{"compound": "rocksalt potassium hydride", "method": "r²SCAN0", "calculated direct band gap [eV]": 5.46}
{"compound": "zincblende copper monoiodide", "method": "HSEsol", "isotropic shear modulus [GPa]": 15.6, "isotropic modulus of elasticity E [GPa]": 41.8, "isotropic transverse contraction ratio": 0.341, "elastic tensor component C11 [GPa]": 56.2, "elastic tensor component C12 [GPa]": 37.6, "elastic tensor component C13 [GPa]": 37.6, "measured": "C11 45.1 GPa (sphalerite), C12 30.7 GPa (sphalerite)"}